* α-Ti [P63/mmc]: DFT-PBE calculated band gap 0.0 eV; vs experiment: band gap 0 eV (a metal, no gap)
* AgMg [R3̄m]: AM05 calculated band gap 0.0 eV; vs experiment: AgMg (Pm-3m): band gap 0 eV (metallic, no gap)
* BaSrO₂ [R3̄m]: DFT-HSE06 calculated band gap 0.0 eV
* InSc₃O₆ [Cm]: r²SCAN+rVV10 calculated band gap 4.2 eV